First-principles data

amorphous InGaZnO4, Zn atom (bonded to 4 O; 3.60 Å from the defect) at an O vacancy (charge 0; the missing O was bonded to 2 In and 2 Zn; nearest metals In at 1.7 Å, Zn at 1.8 Å, In at 2.4 Å, Ga at 3.0 Å and Zn at 3.5 Å) by LAK on r2SCAN geometries (remark: such values missed their lab check; a learned potential made the glass; includes a lasting rearrangement of the glass) -> quadrupole coupling C_Q of ⁶⁷Zn 11.6 MHz